First-principles data

Compound & Symmetry & Functional & Result \\
\hline
Ce$_4$CI$_2$Br$_3$ & C2/m, No. 12 & hybrid DFT (HSE06) & theoretical bandgap energy 0.00 eV \\
Na2ZnPo2 & Ibam & r²SCAN shifted to the HSE06 gap+SOC & long-wavelength limit of the optical refractive index n$_∞$ 2.87; optical dielectric constant 8.22; index of refraction at 589 nm 3.29; birefringence in the long-wavelength limit 0.171; birefringence value (Δn) at λ = 589 nm 0.384; E$_{onset}$ (direct absorption, α = 1/μm) 1.05 eV \\